Simulation summary

[HSE06 on r²SCAN geometries] amorphous InGaZnO₄ with a low mass density of 5.53 g cm⁻³, O atom (bonded to 2 In and 1 Ga; 3.74 Å from the defect) at interstitial H (charge -1; as H on metal; nearest metals Ga at 1.5 Å, Ga at 2.5 Å, Ga at 2.6 Å, Zn at 3.2 Å and Ga at 3.4 Å) (remark: such values missed their lab check; a learned potential made the glass; usually not the lowest form at this charge; includes a lasting rearrangement of the glass): electric quadrupole coupling constant C_Q of the O-17 nucleus = 5.52 MHz
[HSE06-D3(BJ)//r²SCAN+rVV10] Si(001)-(2×1):H, reaction H* + H* → H2(g) (recombinative desorption) at the two atoms of one dimer (Si-H and Si-H), A = 2.36 nm² per surface cell (remark: not checked against measurements): reaction energy including product desorption = 2.20 eV, ΔE_rxn (adsorbed products, before desorption) = 2.12 eV, E_des of the gaseous product = 0.08 eV